* α-cristobalite SiO2(101) surface with 4.9 single silanol groups per nm², band of the Hf-O stretch of OH bonded to Hf (the 3rd highest in wavenumber of 3 such; 2 modes per cell) at the reacting site after the step O-HfCl(OH)2* + H2O → O-Hf(OH)3* + HCl (earlier: HfCl4 binds at O-H and loses Cl as HCl, then H2O replaces the grafted group's Cl with OH, releasing HCl (twice)), cell covering 1.6 square nanometres: DFT-PBEsol (remark: not checked against measurements; the product may have lower forms; less sure, as it couples to atoms that were held; rough, from few k-points) infrared intensity (per cell, summed over both in-plane directions) 300 km/mol